- intermetallic Ba3Li3CdAu4 [Cm, No. 8]: PET-MAD-S 1.6 (machine-learned potential) mean atomic volume 25.9 Å³/atom
- intermetallic CoNiFeCu [Pmm2, No. 25], (001)-plane biaxial strain: +3%: PBEsol mean atomic volume 11.2 Å³/atom
- SrZnBiF [P4/nmm], +1% biaxial strain in the (001) plane: N12 mean atomic volume 22.6 Å³/atom
- HfBa2GeO6 [P4/mmm, No. 123]: PBEsol mean atomic volume 13.3 Å³/atom
- CdInTlGeSe4 [I222, No. 23]: PET-MAD-S 1.6 (machine-learned potential) mean atomic volume 27.5 Å³/atom
- titanium platinum nickel germanide (Ti5Pt4NiGe5) [R3m, No. 160], 1.5 GPa: PBEsol mean atomic volume 16.6 Å³/atom
- intermetallic Fe2PtNi5 [Cmmm, No. 65]: PBEsol mean atomic volume 11.3 Å³/atom
- ordered GaTe0.5Se0.5 [P-3m1, No. 164]: r2SCAN+D3(BJ) mean atomic volume 27.4 Å³/atom